First-principles data

r2SCAN predicts that a (011)-oriented surface of RhNiB in Pnma (spin-unpolarized) has a surface energy of 2.44 J/m2.

r2SCAN predicts that a (110)-oriented surface of BeCd$_{3}$S$_{4}$ in I$\bar{4}$2m has a surface energy of 0.50 J/m2.

LDA gives a (21$\bar{3}$1)-oriented surface of Pd$_{2}$Y$_{3}$ in R$\bar{3}$ a surface energy of 1.21 J/m2.

r2SCAN predicts that the (0001) surface of SmMn6Sn4Ge2 in P6/mmm has a surface energy of 0.85 J/m2.

r2SCAN+rVV10 gives the (20-1) surface of TiGeTe6 in C2/m a surface energy of 0.19 J/m2.

r2SCAN gives a (101)-oriented surface of Rh$_{2}$HfSc in I4/mmm a surface energy of 1.81 J/m2.

r2SCAN predicts that a (001)-oriented surface of Rb$_{5}$Sb$_{2}$P$_{2}$ in C2/m has a surface energy of 0.19 J/m2.

r2SCAN gives a (130)-oriented surface of CuLaBaTe$_{3}$ in Cmcm a surface energy of 0.35 J/m2.

r2SCAN predicts that a (10$\bar{1}$1)-oriented surface of Sn$_{6}$Mn$_{6}$Ho in P6/mmm has a surface energy of 0.93 J/m2.

r2SCAN predicts that the (100) surface of Sr2Ca(BO3)2 in C2/c has a surface energy of 0.79 J/m2.

r2SCAN predicts that a (111)-oriented surface of CdIrY$_{4}$ in F$\bar{4}$3m has a surface energy of 1.07 J/m2.

r2SCAN+rVV10 predicts that a (105)-oriented surface of HgCu$_{2}$SiS$_{4}$ in I$\bar{4}$2m has a surface energy of 0.64 J/m2.

r2SCAN+rVV10 gives a (10$\bar{1}$1)-oriented surface of Sc$_{4}$SbS$_{3}$ in P6$_{3}$/mmc a surface energy of 1.15 J/m2.

r2SCAN gives the (110) surface of Ti2NbSn in Fm-3m a surface energy of 1.79 J/m2.

PBEsol predicts that the (110) surface of NdNiSiN in P4/nmm (no spin) has a surface energy of 1.66 J/m2.

r2SCAN predicts that the (100) surface of Fe3Ni13 in Im-3m has a surface energy of 2.58 J/m2.

r2SCAN predicts that a (11$\bar{1}$)-oriented surface of Nb$_{2}$Ce$_{5}$O$_{12}$ in C2/m has a surface energy of 0.97 J/m2.

r2SCAN gives a (102)-oriented surface of Al$_{3}$Ni$_{3}$Er$_{5}$Ge$_{4}$ in Pmmn (spin-unpolarized) a surface energy of 1.45 J/m2.

r2SCAN gives the (101) surface of Ag2HgSiS4 in I-42m a surface energy of 0.32 J/m2.

r2SCAN+rVV10 gives the (010) surface of Sc5Sb4Se in Immm a surface energy of 0.69 J/m2.

r2SCAN+U predicts that a (110)-oriented surface of spinel Fe$_{2}$MnO$_{4}$ in Fd$\bar{3}$m has a surface energy of 1.57 J/m2.

r2SCAN predicts that a (001)-oriented surface of Ti$_{2}$Sc$_{3}$N$_{4}$ in C2/m has a surface energy of 2.26 J/m2.

r2SCAN gives the (11-20) surface of Ba4Ta2O9 in P-6 a surface energy of 0.77 J/m2.

r2SCAN predicts that the (102) surface of MgCdZn2S4 in I-42m has a surface energy of 0.54 J/m2.

r2SCAN+rVV10 gives a (11$\bar{2}$2)-oriented surface of Ba$_{3}$AsP$_{2}$ in P$\bar{6}$2m (remark: may be polar) a surface energy of 0.77 J/m2.

r2SCAN predicts that the (20-21) surface of Y3NiZn3Ge2 in P-62m (no spin) has a surface energy of 1.37 J/m2.

r2SCAN gives a (10$\bar{1}$0)-oriented surface of InPdSm in P$\bar{6}$2m a surface energy of 1.27 J/m2.

r2SCAN+rVV10 gives the (103) surface of ZnGa2GeN4 in I-42m a surface energy of 2.61 J/m2.

r2SCAN predicts that the (210) surface of Mg2Ge2As3P in C2 has a surface energy of 0.73 J/m2.

r2SCAN gives a (110)-oriented surface of Rh$_{3}$YC in Pm$\bar{3}$m a surface energy of 2.01 J/m2.

r2SCAN+D4 gives a (100)-oriented surface of GeSiSe$_{3}$ in P2$_{1}$/c a surface energy of 0.15 J/m2.

r2SCAN gives a (01$\bar{1}$2)-oriented surface of MnTiAs$_{2}$ in P$\bar{3}$m1 a surface energy of 1.01 J/m2.